{"compound": "Zn2SSe", "space_group": "P-4m2", "system": "neutral Se vacancy, under +3% of biaxial strain in the (001) plane, 32-atom cell, from the pure elements", "method": "DFT-LDA", "remark": "doubtful: it includes the strain energy of another functional's geometry", "E_form [eV]": 4.19}
{"compound": "ZrSnSe4", "space_group": "P-3m1", "system": "neutral selenium monovacancy (next to 3 Sn), 24-atom cell, from the pure elements", "method": "PBE+D3(BJ)", "E_form [eV]": 1.40}
{"compound": "AgSn2", "space_group": "Fm-3m", "system": "neutral interstitial tin, 24-atom cell, Ag-rich", "method": "PET-OMat-S (machine-learned potential)", "E_form [eV]": 0.70}
{"compound": "Ga2AlSb3", "space_group": "P3m1", "system": "neutral Al-on-Sb antisite (next to 3 Al and 1 Ga), 24-atom cell, from the pure elements", "method": "revPBE", "remark": "doubtful: it includes the strain energy of another functional's geometry", "E_form [eV]": 1.90}
{"compound": "Ba2HfZrO6", "space_group": "P4/mmm", "system": "neutral zirconium monovacancy, 40-atom cell, from the pure elements", "method": "WC", "remark": "doubtful: it includes the strain energy of another functional's geometry", "E_form [eV]": 16.54}
{"compound": "Ga2AlInO6", "space_group": "R3", "system": "neutral gallium monovacancy (site 2 of 2), 40-atom cell, from the pure elements", "method": "MACE-MPA-0 (machine-learned potential)", "E_form [eV]": 8.38}
{"compound": "SnGe2Si5", "space_group": "R3m", "system": "neutral tin-on-silicon antisite (site 1 of 5), 32-atom cell, from the pure elements", "method": "GGA-PBE", "E_form [eV]": 0.36}
{"compound": "SnPtSSe3", "space_group": "P3m1", "system": "neutral interstitial sulfur, 24-atom cell, from the pure elements", "method": "PBE+D3(BJ)", "E_form [eV]": 1.51}